The (0001) face of Mo2Ti3GeC4 [No. 194] was studied in GGA-PBEsol, where its surface energy equals 1.95 J/m^2. Within r²SCAN, the (112) face of ω-phase Al7Cu2Fe (spin-paired calculation) is found to have a surface energy of 1.45 J/m^2.